PET-OMat-S (machine-learned potential) run on VNi2Sn (space group Fm-3m), on the lattice of NbNi2Sn (remark: without LO-TO splitting) finished: maximum zone-center phonon frequency (no LO-TO splitting) = 171 cm-1
HSE06 run on PbFe2S4 (space group I4/m) (remark: without LO-TO splitting) finished: maximum zone-center phonon frequency (no LO-TO splitting) = 392 cm-1